Simulation summary

Sn2Si2CGe3 (Amm2), at 8 GPa by LDA (remark: without LO-TO splitting) => highest Γ-point phonon frequency 565 cm^-1
tetragonal CaPtN (calcium platinum nitride) (P4_2/mmc), biaxially strained by +4.5% in the (110) plane by PET-MAD-S 1.6 (machine-learned potential) (remark: without LO-TO splitting) => highest Γ-point phonon frequency 864 cm^-1
tetragonal LiCu2BiS4 (lithium copper bismuth sulfide) (I-42m), biaxially strained by -0.75% in the (001) plane by r2SCAN (remark: without LO-TO splitting) => highest Γ-point phonon frequency 415 cm^-1
trigonal Al3P2Sb (P3m1), uniaxially strained by -1.6% along [11-20] by PBEsol (remark: without LO-TO splitting) => highest Γ-point phonon frequency 427 cm^-1
TaNbAsP (Pmm2), -2% biaxial strain in the (001) plane by PBEsol (remark: without LO-TO splitting) => highest Γ-point phonon frequency 394 cm^-1
PtRuCuAl3 (Pmm2) by PBEsol (remark: without LO-TO splitting) => highest Γ-point phonon frequency 363 cm^-1
tetragonal intermetallic Mg3RhAg2 (P4/mmm) by PET-OMAD-S (machine-learned potential) (remark: without LO-TO splitting) => highest Γ-point phonon frequency 306 cm^-1
monoclinic ZrWTi2Si4 (zirconium tungsten titanium silicide) (Pm) by PBEsol (remark: without LO-TO splitting) => highest Γ-point phonon frequency 452 cm^-1